| compound | space group | theory | mean first-shell distance at the Bi site [Å] |
|---|---|---|---|
| Bi2STe2 | Cm | r2SCAN+D3(BJ) | 2.954 |